crystal, symmetry, system, method, remark, result
SrIn2O4, P2_1, -, DFT-r2SCAN, -, density 5.867 g/cm3; mean nearest-neighbour distance 2.132 Å; lattice parameter a 5.781 Å; lattice parameter b 9.685 Å; c-axis lattice parameter 7.718 Å; β (conventional cell) 92.65 °
InGaAlP3, P3m1, -, DFT-r2SCAN, -, mean atomic volume 22.1 A^3/atom
MgSnAs2, Pna2_1, -, DFT-r2SCAN, -, ΔEf -0.41 eV atom⁻¹
HfZr2, P-6m2, -, DFT-PBEsol, -, mean atomic volume 22.0 A^3/atom
Al2Se2ClBr, Cm, -, r2SCAN+D3(BJ), -, CBM effective mass 0.43 m0
Mg2Zn3SeTe4, R3m, -, DFT-r2SCAN, -, CBM effective mass 0.14 m0
RuIr2, Cmcm, -, r2SCAN-L, -, N(E) within ~0.4 eV of EF 1.118 states/eV per atom
Sn4SiGe3, Pmm2, -, DFT (LDA), doubtful: it includes the strain energy of another functional's geometry, ΔEf 0.09 eV atom⁻¹
AgHSe, Aem2, -, r2SCAN+D3(BJ), -, hole eff. mass (directional harmonic avg.) 0.453 m0
LiRh2Ge, Immm, -, DFT-HSE06, -, calculated energy band gap 0.00 eV
RbAuC2, P4/mmm, uniaxial strain ∥ [001]: -4.5%, DFT-r2SCAN, -, mean atomic volume 25.0 A^3/atom
Zn3CdBi2P2N8, P1, at the lattice parameters of Zn3CdIn2P2N8, DFT-HSE06, -, softest optical mode frequency at q = 0 (negative if unstable) 49.63 cm-1
MgHg4S5, I-4m2, -, BLYP+D3(BJ), -, ΔEf -0.80 eV atom⁻¹
Ba4Zr3PbO12, Im-3m, uniaxial strain ∥ [111]: -1.6%, r2SCAN+rVV10, -, energy relative to the unstrained structure 2.650 meV atom⁻¹; uniaxial stress (tension positive) -3.566 GPa
Ti2CdN, Cmcm, -, DFT-PBEsol, without LO-TO splitting, highest Γ-point phonon frequency 629 cm-1
Sn4Ge3Si3, Imm2, -, MACE-MPA-0 (machine-learned potential), -, softest optical mode frequency at q = 0 (negative if unstable) 38.86 cm-1